## a free-standing (211) film of 4 cation layers cut from antipolar orthorhombic (Pbca) HfO2, indexed on a 10.0 × 5.2 × 5.0 Å cell, bare
r2SCAN+rVV10 results
remark: not checked against measurements; the k-mesh can miss a band edge
average bulk-based EA of the two surfaces: 2.74 eV